{"formula": "AlN(10-10) with one OH adsorbed at each top-layer Al site and one H at each top-layer N site", "case": "Al atom (bonded to 2 C and Cl, and to O of the surface) of intact adsorbed AlMe2Cl, adsorbate coverage of 1.08 per nm²", "xc": "PBEsol ΔSCF on r2SCAN+rVV10 geometries", "remark": "its lab check passed, but had no case like this; the surface is metastable, as it has a lower form", "core-level Al 2p3/2 binding-energy shift (relative to the substrate's own line) [eV]": -0.35}
{"formula": "bare amorphous Al2O3", "case": "surface Al atom (bonded to 5 O; 2.4 Å below the adsorbate-free surface's top heavy atom) beside intact adsorbed MeOH, coverage 0.90 per nm²", "xc": "PBEsol ΔSCF on r2SCAN+rVV10 geometries", "remark": "one small patch, and a learned potential made the glass; at best metastable, as a reacted form is lower", "core-level Al 2p3/2 binding-energy shift (relative to the substrate's own line) [eV]": 0.28}